DFT results

r2SCAN gives Hf2Ge2SbTe in P4mm a shear modulus of 62 GPa and a Young's modulus of 155 GPa.